Relaxed structures from a DFT study of an O vacancy near the interface of monoclinic ZrO2(001) on amorphous SiO2

They can include metastable forms and reference structures, such as a clean host or a free molecule. Learned potentials proposed many of the starting structures, and made any amorphous part.

A periodic cell (O177Si39Zr50, charge +2), relaxed in r2SCAN:
266
Lattice="11.5549 0 0 0.1303 11.6515 0 0 0 26.6745" pbc="T T T"
O 3.09 8.664 0.049
O 10.694 1.833 0.112
O 1.607 6.694 0.102
O 8.162 8.813 0.077
O 3.58 11.362 0.055
O 6.425 4.179 0.327
O 9.926 5.264 0.408
O 0.767 9.274 0.522
O 2.913 2.221 0.568
O 7.598 0.161 0.694
O 5.424 7.079 0.654
Zr 5.815 11.416 0.811
Zr 10.204 9.015 1.005
Zr 0.907 2.196 1.243
Zr 3.551 6.896 1.216
Zr 8.041 4.438 1.26
Zr 9.297 0.712 1.432
Zr 4.933 3.226 1.477
Zr 2.527 10.165 1.545
Zr 0.266 5.565 1.554
Zr 6.921 7.92 1.6
O 3.783 4.923 1.732
O 1.298 0.259 1.769
O 8.502 2.618 1.851
O 6.076 9.712 1.942
O 10.905 7.346 2.01
O 5.617 1.418 2.437
O 7.894 6.16 2.406
O 10.314 10.697 2.429
O 1.008 3.791 2.522
O 3.395 8.4 2.596
O 8.791 8.636 2.707
O 4.063 11.002 2.738
O 11.02 1.7 2.763
O 1.853 6.299 2.784
O 6.468 3.974 2.855
O 10.467 5.082 3.135
O 8.299 0.49 3.321
O 3.67 2.86 3.253
O 1.372 9.789 3.285
O 5.955 7.535 3.421
Zr 9.662 6.968 3.726
Zr 0.433 11.611 3.715
Zr 7.301 2.237 3.761
Zr 2.723 4.604 3.762
Zr 5.01 9.383 3.802
Zr 4.094 1.028 4.068
Zr 8.829 10.31 4.127
Zr 11.014 3.34 4.178
Zr 6.445 5.675 4.194
Zr 1.835 7.981 4.197
O 2.046 0.744 4.425
O 4.433 5.367 4.511
O 6.805 10.011 4.523
O 9.018 3.001 4.555
O 11.392 7.541 4.606
O 5.977 1.291 5.088
O 1.375 3.638 5.11
O 8.345 5.95 5.099
O 10.703 10.606 5.078
O 3.735 8.3 5.182
O 11.329 1.446 5.379
O 6.742 3.775 5.435
O 2.159 6.096 5.438
O 9.11 8.415 5.4
O 4.504 10.787 5.37
O 3.681 2.061 5.923
O 10.636 4.439 5.944
O 1.421 9.036 5.944
O 8.41 11.376 5.942
O 6.059 6.648 6.048
Zr 1.67 1.721 6.356
Zr 8.613 4.061 6.415
Zr 4.018 6.385 6.443
Zr 10.986 8.662 6.422
Zr 6.404 11.028 6.375
Zr 10.028 0.399 6.761
Zr 5.411 2.756 6.777
Zr 0.821 5.091 6.836
Zr 7.803 7.394 6.825
Zr 3.19 9.716 6.795
O 2.231 11.526 7.098
O 9.127 2.253 7.213
O 4.477 4.568 7.207
O 6.839 9.188 7.172
O 11.473 6.901 7.3
O 6.284 1.042 7.714
O 1.689 3.368 7.747
O 10.995 10.345 7.691
O 8.661 5.697 7.784
O 4.066 8.008 7.808
O 0.152 1.263 8.016
O 4.866 10.58 7.989
O 7.125 3.622 8.056
O 2.506 5.94 8.09
O 9.468 8.235 8.089
O 8.889 0.056 8.547
O 2.032 9.351 8.533
O 4.316 2.434 8.585
O 11.241 4.718 8.652
O 6.726 7.071 8.72
Zr 8.005 1.868 8.995
Zr 5.736 8.866 9.032
Zr 1.127 11.18 8.972
Zr 3.369 4.235 9.058
Zr 10.329 6.555 9.156
Zr 4.739 0.595 9.357
Zr 0.165 2.905 9.44
Zr 9.45 9.901 9.425
Zr 7.167 5.242 9.487
Zr 2.512 7.611 9.526
O 2.74 0.222 9.761
O 7.46 9.587 9.82
O 5.152 4.913 9.947
O 9.733 2.396 9.989
O 0.537 7.146 10.004
O 6.626 0.859 10.326
O 11.33 10.215 10.271
O 2.029 3.209 10.37
O 9.033 5.392 10.415
O 4.448 7.803 10.459
O 0.482 0.994 10.632
O 7.41 3.312 10.609
O 5.188 10.316 10.594
O 2.863 5.647 10.701
O 9.762 7.979 10.81
O 4.339 1.642 11.148
O 2.11 8.959 11.15
O 9.013 11.095 11.183
O 11.327 3.917 11.324
Zr 2.321 1.235 11.645
O 6.76 6.201 11.599
Zr 9.274 3.668 11.687
Zr 4.743 5.98 11.718
Zr 7.1 10.592 11.702
Zr 11.634 8.371 11.795
Zr 10.663 0.04 11.912
Zr 6.157 2.251 11.869
Zr 3.854 9.575 11.978
Zr 1.541 4.663 12.109
Zr 8.421 7.142 12.541
O 7.577 8.895 12.492
O 3.018 11.255 12.46
O 5.008 3.901 12.566
O 1.443 6.977 12.624
O 11.011 9.964 12.771
O 9.666 1.708 12.944
O 7.233 0.734 12.981
O 2.539 2.952 12.96
O 7.637 3.149 13.143
O 9.394 5.051 13.143
O 3.986 7.825 13.097
O 5.473 10.667 13.17
O 0.646 0.658 13.256
O 3.275 5.493 13.336
O 10.514 7.196 13.324
Si 4.006 3.165 13.641
O 4.735 1.642 13.732
O 0.434 4.887 13.72
Si 2.692 6.98 13.653
Si 8.256 1.778 13.764
Si 10.63 5.682 14.01
Si 5.004 0.085 14.339
O 1.521 9.889 14.328
O 7.969 7.051 14.506
Si 0.765 11.363 14.558
O 3.981 3.732 15.11
O 2.233 7.466 15.133
O 3.908 11.117 15.155
O 10.816 11.102 15.164
O 8.145 1.766 15.388
O 6.1 0.292 15.497
O 10.381 5.451 15.589
Si 1.546 8.862 15.603
O 8.987 9.183 15.655
O 1.472 0.371 15.799
Si 8.168 7.791 15.917
O 11.562 8.732 16.062
Si 10.374 9.852 16.113
Si 6.836 1.444 16.342
Si 2.866 11.172 16.37
O 5.905 2.764 16.603
Si 4.52 3.625 16.613
O 6.761 8.121 16.638
O 2.418 9.646 16.736
O 4.698 5.148 17.125
Si 10.184 5.899 17.119
O 8.941 6.926 17.077
O 3.315 2.924 17.427
O 11.523 6.64 17.638
O 10.22 10.387 17.618
O 3.332 0.276 17.658
O 4.467 7.787 17.689
O 7.179 0.825 17.796
Si 5.906 8.541 17.921
Si 4.026 6.266 18.086
O 6.05 10.146 18.078
O 9.961 4.686 18.213
O 2.437 6.083 18.198
Si 2.895 1.677 18.346
O 1.32 1.637 18.68
Si 1.006 6.461 18.843
Si 6.935 11.282 18.842
Si 9.978 10.688 19.17
O 6.359 8.012 19.412
O 8.366 10.766 19.44
O 10.611 0.411 19.542
O 4.645 5.974 19.567
O 3.781 1.832 19.677
Si 10.616 4.399 19.688
O 1.164 7.832 19.666
O 0.405 5.31 19.824
Si 0.223 1.473 19.866
O 11.024 2.884 20.011
O 5.849 0.152 20.06
O 10.675 9.516 20.069
Si 5.902 6.714 20.226
O 7.175 5.744 20.294
O 1.683 10.247 20.476
Si 0.593 9.034 20.552
Si 4.624 0.964 20.723
O 9.535 4.756 20.858
O 1.039 1.032 21.226
O 3.541 0.056 21.545
Si 8.137 5.204 21.459
Si 2.07 11.369 21.591
O 5.313 2.104 21.661
O 5.364 7.014 21.77
O 7.244 3.98 22.128
O 0.533 8.555 22.111
Si 5.916 3.225 22.583
O 8.35 6.388 22.561
O 4.637 4.444 22.795
Si 5.058 6.152 23.057
O 1.659 10.731 23.05
Si 0.772 9.405 23.463
O 3.708 6.298 23.951
Si 7.69 6.777 23.987
O 6.101 2.598 24.052
O 1.928 4.388 24.133
O 6.275 5.991 24.053
O 10.89 9.806 24.07
Si 3.467 4.702 24.176
O 7.348 8.315 24.27
O 10.339 0.647 24.409
O 11.406 2.95 24.451
O 1.478 8.501 24.614
O 8.431 10.573 24.638
O 3.68 1.497 24.724
O 11.158 5.544 24.744
Si 9.987 10.831 24.904
Si 0.556 4.282 25.027
Si 4.957 2.423 25.159
O 8.559 6.118 25.161
Si 11.286 1.584 25.272
O 4.252 3.926 25.335
Si 7.464 9.508 25.39
O 1.244 1.051 25.708
Si 10.059 6.216 25.739
O 6.104 10.212 25.857
Si 2.861 1.055 26.069
O 10.524 7.699 26.08
Si 1.581 8.249 26.201
O 10.191 10.8 26.519
O 5.433 1.809 26.551
O 0.813 4.076 26.626

A periodic cell (O177Si39Zr50, charge +2), relaxed in r2SCAN:
266
Lattice="11.5549 0 0 0.1303 11.6515 0 0 0 26.6745" pbc="T T T"
O 3.08 8.654 0.041
O 10.984 1.672 0.077
O 0.527 4.121 0.141
O 8.103 8.9 0.069
O 3.519 11.482 0.052
O 1.499 6.744 0.167
O 6.612 4.319 0.37
O 3.523 4.72 0.389
O 9.862 5.424 0.421
O 0.754 9.337 0.496
O 5.44 7.206 0.574
O 7.595 0.269 0.662
Zr 5.807 11.557 0.819
Zr 10.189 9.076 0.979
Zr 3.622 6.801 1.18
Zr 9.34 0.753 1.36
Zr 0.954 2.279 1.373
Zr 8.222 4.522 1.397
Zr 5.161 3.539 1.532
Zr 2.546 10.18 1.512
Zr 0.231 5.648 1.62
Zr 6.898 8.013 1.605
O 1.417 0.376 1.778
O 8.664 2.648 1.805
O 6.071 9.818 1.939
O 10.885 7.422 2.018
O 5.649 1.61 2.435
O 7.871 6.291 2.398
O 10.362 10.755 2.37
O 4.548 5.378 2.5
O 0.948 3.883 2.63
O 3.387 8.44 2.564
O 8.782 8.725 2.694
O 4.08 11.107 2.688
O 11.047 1.741 2.754
O 1.959 6.242 2.772
O 3.44 2.874 2.893
O 6.693 3.988 2.922
O 10.309 5.098 3.08
O 8.31 0.502 3.246
O 1.381 9.84 3.246
O 5.938 7.635 3.441
Zr 9.572 7.019 3.734
Zr 0.439 11.642 3.701
Zr 7.332 2.206 3.806
Zr 2.77 4.621 3.842
Zr 4.977 9.455 3.782
Zr 4.06 1.14 3.977
Zr 6.227 5.725 4.149
Zr 8.811 10.361 4.105
Zr 10.994 3.401 4.203
Zr 1.841 8.015 4.173
O 2.042 0.789 4.419
O 6.789 10.066 4.518
O 9.037 2.978 4.589
O 11.379 7.543 4.582
O 4.419 5.038 4.913
O 5.917 1.308 5.045
O 10.68 10.658 5.043
O 8.232 5.99 5.059
O 1.35 3.698 5.151
O 3.714 8.334 5.171
O 4.466 10.842 5.343
O 11.338 1.495 5.372
O 9.093 8.443 5.383
O 6.755 3.749 5.465
O 2.162 6.155 5.453
O 3.648 2.254 5.769
O 10.6 4.546 5.904
O 1.398 9.098 5.89
O 8.38 11.478 5.891
O 5.978 6.72 6.01
Zr 1.667 1.767 6.347
Zr 6.372 11.071 6.349
Zr 8.577 4.103 6.41
Zr 10.976 8.679 6.395
Zr 3.985 6.38 6.535
Zr 10.007 0.447 6.74
Zr 5.365 2.834 6.764
Zr 0.792 5.125 6.845
Zr 7.749 7.409 6.786
Zr 3.17 9.747 6.773
O 2.245 11.577 7.085
O 9.137 2.305 7.227
O 6.827 9.225 7.157
O 11.481 6.95 7.311
O 4.573 4.65 7.425
O 10.968 10.378 7.649
O 6.242 1.107 7.674
O 1.658 3.403 7.751
O 8.631 5.739 7.765
O 4.026 8.052 7.824
O 0.136 1.286 7.999
O 4.852 10.605 7.966
O 7.116 3.648 8.072
O 2.481 5.942 8.123
O 9.444 8.256 8.066
O 8.846 0.072 8.505
O 4.193 2.404 8.506
O 1.986 9.365 8.502
O 11.189 4.736 8.625
O 6.659 7.069 8.685
Zr 1.1 11.2 8.946
Zr 7.983 1.895 8.98
Zr 5.713 8.885 9.017
Zr 3.352 4.239 9.108
Zr 10.295 6.582 9.143
Zr 4.711 0.618 9.327
Zr 0.134 2.926 9.428
Zr 9.428 9.925 9.386
Zr 7.117 5.258 9.496
Zr 2.487 7.642 9.53
O 2.72 0.201 9.754
O 7.447 9.575 9.808
O 9.715 2.394 9.986
O 5.137 4.847 10.043
O 0.519 7.139 10.008
O 11.304 10.228 10.233
O 6.594 0.871 10.296
O 1.983 3.208 10.371
O 8.988 5.425 10.422
O 4.424 7.812 10.457
O 0.458 0.998 10.609
O 7.401 3.315 10.608
O 5.175 10.322 10.582
O 2.852 5.649 10.736
O 9.751 7.981 10.792
O 4.307 1.698 11.093
O 2.087 8.956 11.148
O 8.992 11.102 11.152
O 11.297 3.947 11.306
Zr 2.298 1.22 11.615
O 6.729 6.213 11.592
Zr 9.253 3.66 11.68
Zr 7.089 10.573 11.687
Zr 4.719 5.963 11.767
Zr 11.629 8.348 11.795
Zr 10.646 0.029 11.885
Zr 6.133 2.253 11.854
Zr 3.852 9.559 11.969
Zr 1.516 4.657 12.12
O 3.028 11.251 12.437
Zr 8.435 7.122 12.469
O 7.59 8.884 12.475
O 4.993 3.89 12.634
O 1.44 6.97 12.649
O 11.001 9.952 12.74
O 7.213 0.717 12.949
O 9.649 1.695 12.922
O 2.51 2.929 12.921
O 7.617 3.13 13.136
O 9.385 5.02 13.144
O 3.977 7.803 13.092
O 0.637 0.645 13.226
O 5.458 10.61 13.173
O 10.521 7.162 13.294
O 3.257 5.473 13.394
Si 3.963 3.096 13.633
O 4.725 1.59 13.66
Si 8.238 1.754 13.74
O 0.417 4.863 13.733
Si 2.686 6.971 13.68
Si 10.611 5.659 14.016
Si 4.979 0.054 14.313
O 1.518 9.897 14.323
O 8.055 7 14.441
Si 0.749 11.365 14.538
O 3.808 3.494 15.146
O 10.793 11.085 15.116
O 3.865 11.158 15.148
O 2.251 7.491 15.155
O 8.138 1.725 15.364
O 6.082 0.265 15.461
O 10.379 5.421 15.603
Si 1.555 8.887 15.61
O 8.987 9.153 15.668
O 1.424 0.392 15.792
Si 8.197 7.733 15.855
O 11.567 8.733 16.057
Si 10.373 9.848 16.092
Si 6.822 1.408 16.311
Si 2.834 11.227 16.374
O 6.727 7.982 16.462
O 5.908 2.748 16.553
Si 4.512 3.597 16.577
O 2.404 9.694 16.746
O 4.67 5.188 16.837
Si 10.183 5.876 17.134
O 8.932 6.891 17.063
O 3.312 0.353 17.643
O 3.413 3.019 17.605
O 11.515 6.631 17.645
O 10.25 10.432 17.581
O 4.489 7.759 17.662
O 7.153 0.762 17.757
Si 5.993 8.381 17.822
Si 4.039 6.215 17.922
O 6.218 9.962 18.013
O 2.452 6.087 18.09
O 9.974 4.688 18.275
Si 2.954 1.725 18.437
O 1.376 1.739 18.774
Si 1.052 6.44 18.801
Si 6.984 11.173 18.776
Si 10.032 10.694 19.144
O 6.549 7.674 19.206
O 4.721 5.733 19.319
O 8.425 10.767 19.422
O 10.675 0.409 19.539
Si 10.69 4.417 19.729
O 1.195 7.789 19.656
O 3.869 1.762 19.758
O 0.52 5.252 19.781
Si 0.255 1.488 19.924
O 5.937 11.564 19.946
Si 5.972 6.422 20.024
O 10.696 9.483 20.011
O 11.001 2.884 20.109
O 7.162 5.332 20.252
O 1.675 10.209 20.432
Si 0.6 8.991 20.527
Si 4.696 0.776 20.717
O 9.682 4.955 20.942
O 1.073 0.984 21.261
Si 8.169 4.841 21.403
O 5.402 6.787 21.537
O 3.702 11.564 21.516
Si 2.098 11.294 21.566
O 5.58 1.711 21.691
O 7.773 3.366 21.958
O 0.494 8.519 22.088
O 5.401 4.218 22.394
Si 6.317 2.848 22.492
Si 5.765 5.731 22.67
O 7.576 5.907 22.681
O 1.716 10.623 23.007
Si 0.755 9.371 23.441
O 6.411 2.312 24.025
O 10.884 9.873 24.002
O 5.773 6.231 24.201
Si 7.317 6.777 24.229
O 7.238 8.352 24.31
O 10.242 0.719 24.384
O 3.94 1.139 24.512
O 11.575 2.929 24.508
O 1.415 8.464 24.62
O 8.393 10.577 24.56
O 10.982 5.503 24.746
O 1.985 4.615 24.779
Si 9.944 10.868 24.834
O 4.385 3.644 24.862
Si 5.119 2.199 24.986
O 8.423 6.129 25.15
O 1.275 0.625 25.176
Si 11.415 1.47 25.17
Si 0.439 4.332 25.184
Si 7.406 9.599 25.395
Si 2.811 0.874 25.649
Si 3.083 3.935 25.74
Si 9.946 6.299 25.72
O 6.073 10.359 25.85
O 10.407 7.786 26.004
Si 1.562 8.264 26.216
O 2.566 2.419 26.373
O 10.135 10.815 26.451
O 5.358 1.904 26.556

A periodic cell (O177Si39Zr50), relaxed in r2SCAN:
266
Lattice="11.5549 0 0 0.1303 11.6515 0 0 0 26.6745" pbc="T T T"
O 10.659 1.901 0.076
O 2.954 8.723 0.067
O 8.094 8.912 0.099
O 3.535 11.388 0.059
O 1.27 6.806 0.194
O 6.305 4.173 0.297
O 2.852 2.251 0.515
O 9.846 5.317 0.506
O 0.651 9.385 0.481
O 7.563 0.26 0.626
O 5.554 7.066 0.74
Zr 5.789 11.479 0.69
Zr 3.623 6.836 0.943
Zr 10.145 9.075 0.972
Zr 0.861 2.25 1.224
Zr 7.916 4.516 1.226
Zr 9.258 0.789 1.388
Zr 4.829 3.224 1.371
Zr 2.483 10.177 1.542
Zr 0.213 5.626 1.565
O 3.71 4.936 1.734
Zr 6.937 8.035 1.661
O 1.252 0.312 1.78
O 8.448 2.707 1.817
O 5.986 9.796 1.905
O 10.803 7.416 2.014
O 5.561 1.467 2.374
O 7.866 6.208 2.45
O 10.255 10.775 2.402
O 0.959 3.811 2.535
O 3.365 8.43 2.559
O 10.956 1.75 2.747
O 8.751 8.72 2.728
O 6.403 4.041 2.828
O 1.773 6.315 2.823
O 3.962 11.05 2.768
O 3.597 2.872 3.219
O 10.452 5.151 3.218
O 8.238 0.554 3.281
O 1.299 9.809 3.268
O 5.972 7.624 3.489
Zr 0.259 0 3.675
Zr 7.242 2.305 3.706
Zr 2.691 4.648 3.723
Zr 9.628 7.02 3.727
Zr 4.93 9.42 3.762
Zr 4.047 1.067 4.025
Zr 1.831 8 4.133
Zr 8.782 10.387 4.098
Zr 10.98 3.384 4.157
Zr 6.415 5.727 4.172
O 1.997 0.775 4.429
O 8.97 3.041 4.537
O 4.406 5.407 4.501
O 6.759 10.085 4.491
O 11.37 7.588 4.599
O 5.934 1.327 5.051
O 1.341 3.667 5.111
O 8.313 5.976 5.126
O 10.659 10.641 5.06
O 3.705 8.316 5.172
O 11.286 1.474 5.368
O 6.7 3.804 5.416
O 2.131 6.118 5.444
O 9.077 8.445 5.405
O 4.459 10.806 5.369
O 3.646 2.088 5.912
O 1.403 9.064 5.927
O 8.375 11.42 5.933
O 10.606 4.437 5.972
O 6.034 6.658 6.069
Zr 1.637 1.743 6.325
Zr 6.368 11.044 6.334
Zr 8.579 4.082 6.388
Zr 3.994 6.401 6.419
Zr 10.976 8.679 6.387
Zr 10.005 0.418 6.731
Zr 5.382 2.77 6.739
Zr 0.802 5.104 6.81
Zr 7.788 7.405 6.809
Zr 3.159 9.73 6.767
O 2.204 11.544 7.09
O 9.093 2.265 7.196
O 4.447 4.577 7.197
O 6.819 9.204 7.156
O 11.448 6.913 7.288
O 6.263 1.063 7.69
O 1.672 3.386 7.744
O 10.976 10.367 7.673
O 8.649 5.707 7.797
O 4.046 8.026 7.801
O 0.127 1.284 8.002
O 7.101 3.643 8.042
O 4.85 10.595 7.978
O 2.491 5.955 8.088
O 9.454 8.247 8.089
O 8.873 0.068 8.541
O 2.015 9.361 8.53
O 4.301 2.442 8.573
O 11.233 4.733 8.66
O 6.713 7.082 8.726
Zr 1.11 11.194 8.941
Zr 7.988 1.883 8.963
Zr 3.356 4.24 9.034
Zr 5.723 8.876 9.003
Zr 10.318 6.562 9.137
Zr 4.735 0.602 9.326
Zr 0.157 2.916 9.418
Zr 9.446 9.916 9.395
Zr 7.162 5.248 9.473
Zr 2.51 7.617 9.497
O 2.733 0.225 9.741
O 7.458 9.581 9.81
O 5.15 4.916 9.939
O 9.72 2.412 9.967
O 0.535 7.152 9.985
O 11.324 10.211 10.249
O 6.624 0.85 10.304
O 2.023 3.201 10.359
O 9.021 5.401 10.437
O 4.441 7.802 10.449
O 0.473 0.99 10.618
O 7.399 3.312 10.598
O 5.186 10.31 10.58
O 2.861 5.637 10.693
O 9.764 7.96 10.816
O 4.338 1.639 11.128
O 2.106 8.944 11.15
O 9.014 11.075 11.18
O 11.325 3.912 11.318
Zr 2.322 1.217 11.613
O 6.755 6.196 11.617
Zr 9.274 3.661 11.67
Zr 4.745 5.968 11.708
Zr 7.103 10.559 11.684
Zr 6.16 2.228 11.849
Zr 0.093 8.339 11.779
Zr 10.673 0.009 11.895
Zr 3.855 9.552 11.958
Zr 1.554 4.638 12.088
O 3.029 11.242 12.436
Zr 8.453 7.118 12.522
O 7.596 8.869 12.493
O 5.017 3.878 12.571
O 1.459 6.947 12.613
O 11.029 9.934 12.752
O 9.676 1.676 12.919
O 2.548 2.922 12.938
O 7.237 0.7 12.956
O 7.645 3.113 13.132
O 3.991 7.804 13.088
O 0.655 0.633 13.247
O 9.417 5.005 13.166
O 5.471 10.619 13.164
O 3.291 5.466 13.342
O 10.549 7.151 13.307
Si 4.012 3.12 13.626
Si 2.702 6.953 13.647
O 4.759 1.604 13.696
Si 8.267 1.736 13.736
O 0.463 4.849 13.711
Si 10.662 5.644 14.013
Si 5.006 0.053 14.317
O 1.534 9.869 14.323
O 8.085 7.026 14.513
Si 0.769 11.338 14.547
O 3.945 3.609 15.12
O 2.24 7.447 15.124
O 3.887 11.141 15.138
O 10.808 11.067 15.119
O 8.174 1.692 15.36
O 6.11 0.235 15.47
O 10.471 5.413 15.605
Si 1.56 8.843 15.599
O 1.447 0.339 15.815
O 8.979 9.173 15.753
Si 8.254 7.714 15.953
O 11.572 8.715 16.053
Si 10.393 9.847 16.12
Si 6.867 1.37 16.319
Si 2.866 11.168 16.374
O 5.961 2.71 16.559
Si 4.577 3.576 16.593
O 6.825 7.849 16.681
O 2.438 9.629 16.727
O 4.762 5.125 16.998
Si 10.324 5.865 17.143
O 9.095 6.903 17.101
O 3.435 2.91 17.514
O 0.113 6.612 17.64
O 10.335 10.46 17.599
O 3.36 0.258 17.654
O 4.542 7.718 17.739
O 7.207 0.733 17.765
Si 6.032 8.356 17.982
O 6.293 9.948 18.004
Si 4.139 6.173 18.072
O 2.55 6.023 18.206
O 10.106 4.664 18.25
Si 3.024 1.651 18.422
O 1.453 1.669 18.775
Si 7.043 11.147 18.798
Si 1.141 6.438 18.862
Si 10.106 10.705 19.165
O 8.497 10.757 19.432
O 4.806 5.754 19.48
O 6.429 7.824 19.482
O 10.736 0.419 19.575
O 3.968 1.736 19.716
O 1.293 7.817 19.677
Si 10.74 4.414 19.751
O 0.551 5.292 19.846
Si 0.337 1.485 19.942
O 10.807 9.505 20.009
O 5.984 11.51 19.962
O 11.119 2.888 20.093
Si 5.931 6.528 20.331
O 7.222 5.585 20.506
Si 0.708 9.027 20.55
O 1.798 10.239 20.496
Si 4.81 0.813 20.734
O 9.701 4.877 20.902
O 1.151 1.01 21.287
O 3.664 0.008 21.589
O 5.783 1.772 21.581
Si 8.276 5.07 21.61
Si 2.193 11.345 21.634
O 5.223 6.828 21.779
O 0.565 8.578 22.107
O 7.699 3.645 22.189
O 5.13 4.222 22.175
Si 6.209 3.044 22.453
O 8.378 6.223 22.766
Si 4.928 5.673 22.915
O 1.755 10.698 23.076
Si 0.786 9.425 23.468
O 6.092 2.512 23.985
O 6.128 5.836 24.012
O 10.922 9.925 24.033
Si 7.512 6.634 24.087
O 1.871 4.813 24.298
O 7.255 8.209 24.329
O 10.267 0.738 24.392
O 11.533 3.003 24.436
O 3.598 1.442 24.65
Si 3.418 5.21 24.603
O 1.394 8.475 24.626
O 8.426 10.495 24.552
O 10.921 5.516 24.788
Si 9.949 10.892 24.864
Si 4.866 2.431 25.008
Si 0.515 4.411 25.061
Si 11.274 1.645 25.239
O 4.178 3.879 25.22
Si 7.425 9.48 25.344
O 8.325 6.053 25.373
O 1.187 1.021 25.705
O 3.549 6.336 25.709
Si 9.884 6.229 25.807
O 6.086 10.256 25.773
Si 2.814 1.062 26.024
O 10.309 7.747 26.052
Si 1.455 8.291 26.228
O 5.327 1.809 26.442
O 10.114 10.878 26.481
O 0.719 4.139 26.67
